{"formula": "HgCdBeSe3", "sg": "P3m1", "case": "cell parameters taken from BeCdHgS3", "xc": "HSE06 hybrid DFT", "theoretical electronic band gap [eV]": 1.55}
{"formula": "ordered K0.5Rb0.5TlO", "sg": "Cm", "case": "(010) biaxial strain, ε = -1.6%", "xc": "TPSSh", "theoretical E_g (direct) [eV]": 2.414}